{"formula": "Ge(100)-(2×1), with one H on each dimer atom", "case": "surface Ge atom (bonded to 3 Ge, and to Ti of the adsorbate; 0.2 Å above the adsorbate-free surface's top heavy atom) beside the adsorbed product of the step Ge-H* + Ti(NMe2)4 → Ge-Ti(NMe2)3* + HNMe2, coverage 0.78 per nm²", "xc": "PBEsol ΔSCF on r²SCAN+rVV10 geometries", "remark": "its lab check passed, but had no case like this; a 3p hole stands in for the 3d one; the product may have lower forms", "Ge 3d5/2 core ionization energy (relative to the vacuum level of the surface with no adsorbate, calibrated using one experimental peak) [eV]": 33.34, "ΔEB(Ge 3d5/2) relative to the substrate line [eV]": -0.36}
{"formula": "Si0.5Ge0.5(100)-(2×1), with one H on each dimer atom", "case": "surface Ge atom (bonded to 2 H and 2 Ge; 0.1 Å above the adsorbate-free surface's top heavy atom) beside reacted tBuOH (split into C4H9O (on Si) and H (on Ge)), coverage 0.82 per nm²", "xc": "r²SCAN ΔSCF on r²SCAN+rVV10 geometries", "remark": "one random arrangement of the alloy; a 3p hole stands in for the 3d one; other products may be lower", "Ge 3d5/2 core ionization energy (relative to the vacuum level of the surface with no adsorbate, calibrated using one experimental peak) [eV]": 34.02, "ΔEB(Ge 3d5/2) relative to the substrate line [eV]": 0.39, "ΔBE_initial(Ge 3d5/2) vs. substrate peak [eV]": -0.01, "ΔBE_final(Ge 3d5/2) vs. substrate peak [eV]": 0.40}